First-principles data

harmonic transition-state theory on RPBE//rev-vdW-DF2 predicts that the H-transfer step from adsorbed HCOOH to the Cu(111) surface, HCOOH* → HCOO* + H* (remark: the reactant is unbound in this method, so this means little) has a log10 of the forward rate constant in s⁻¹ at 200 °C of 6.9, a log10 of the forward rate constant in s⁻¹ at 300 °C of 8.0 and a log10 of the forward rate constant in s⁻¹ at 400 °C of 8.7.

harmonic transition-state theory on optB88-vdW//rev-vdW-DF2 predicts that the elementary step SiHI* + * → SiI* + H* on C54-TiSi2(111) with Si termination (remark: the same calculation in rev-vdW-DF2 missed its lab check on barriers) has a log10 of the forward rate constant in s⁻¹ at 200 °C of 7.4, a log10 of the forward rate constant in s⁻¹ at 300 °C of 8.4, a log10 of the forward rate constant in s⁻¹ at 400 °C of 9.1 and a log10 of the backward rate constant in site⁻¹ s⁻¹ at 300 °C and unit coverages of 9.4.